Computed values

Within DFT-r2SCAN, a neutral Cu vacancy in tetragonal Cs5CuO2Te [#123] (periodic cell with 36 atoms) (remark: doubtful) is found to have a net spin moment of the cell of 1 μB.
Within r2SCAN+D4, an Ag dopant on a Mg site (site 1 of 2) in rhombohedral Mg2Cd3S5 [#160] (1 in every 8 substituted) is found to have a net spin moment of the cell of 0.998 μB and a largest spin moment on one atom of 0.188 μB.
triclinic Ni2B2ClF9 [#1] (pair arrangement: intermediate) was studied in vdW-DF-cx (remark: not the ground state), where its net spin moment of the cell equals 8 μB and its largest spin moment on one atom equals 1.732 μB.
Within N12, Cd substituting for Al (4-fold site) in Ca2Al2O5 [Ima2] (1 in 8) (remark: doubtful: the moment doesn't fit the electron count, so bands are partly filled on this k-mesh) is found to have a net spin moment of the cell of 0.778 μB and a largest spin moment on one atom of 0.127 μB.
Within DFT-PBEsol, a neutral H interstitial in KTlCl2 [R-3m] (28-atom cell) is found to have a net spin moment of the cell of 1 μB and a largest spin moment on one atom of 0.527 μB.
A neutral H interstitial in Fr2MgH4 [I4/mmm] (35-atom cell) was studied in r2SCAN+D3(BJ)-ATM, where its net spin moment of the cell equals 1 μB.
S substituting for Cl (site 2 of 2) in LiAgPb2Cl6 [R3] (1 in 18) was studied in N12, where its net spin moment of the cell equals 1 μB and its largest spin moment on one atom equals 0.306 μB.
Within DFT-PBEsol, a Ga dopant on a Nb site in fergusonite LaNbO4 (1 in every 4 substituted) is found to have a net spin moment of the cell of 2 μB and a largest spin moment on one atom of 0.427 μB.
Within DFT-r2SCAN, a neutral O vacancy (1-fold site) in orthorhombic CdVO3 [#62] (periodic cell with 40 atoms) is found to have a net spin moment of the cell of 8 μB and a largest spin moment on one atom of 0.820 μB.
A Gd dopant on an Y site (14-fold site) in orthorhombic Y3CTe [#63] (1 in every 18 substituted) was studied in PBEsol+SOC (remark: doubtful), where its net spin moment of the cell equals 8.049 μB.
Within HISS, a Co dopant on a Bi site in tetragonal Bi2O2Te [#139] (1 in every 10 substituted) is found to have a net spin moment of the cell of 3.777 μB and a largest spin moment on one atom of 2.650 μB.
An In dopant on a Hg site in rhombohedral HgGeF6 [#148] (1 in every 4 substituted) was studied in r2SCAN+D3(BJ)-ATM (remark: doubtful), where its net spin moment of the cell equals 0.000 μB and its largest spin moment on one atom equals 0.000 μB.